Computed values

formula & symmetry & method & result \\
\hline
monoclinic InMgCa$_{4}$ & C2/m & r2SCAN meta-GGA & second-order elastic constant C$_{46}$ 0.5 GPa \\
SmFeB4 & Pbam & r2SCAN meta-GGA & nearest-neighbour spacing d(B–B) 1.70 Å; Fe–B nearest-neighbor distance 2.27 Å; Sm–B nearest-neighbor distance 2.64 Å \\